DFT results

We ran PBEsol on La3AsS3 [P21/m, monoclinic] and found that its mean distance from the La site to its first shell of neighbours is 2.955 Å.